Computed values

* c-silicon, substitutional Ni (Ni_Si), charge +1, spin 1/2, about C3v symmetry, nucleus: Si with 4 Si at 2.35 to 2.36 Å, 5.87 Å from the atom with the most spin, mean of 3 alike: r²SCAN on HSE06 geometries (remark: sensitive to the k-mesh; the isotropic part lacks core polarization) Si-29 contact hyperfine constant -16.4 MHz, axial component b of the ²⁹Si hyperfine tensor (A∥ = a + 2b) -4.03 MHz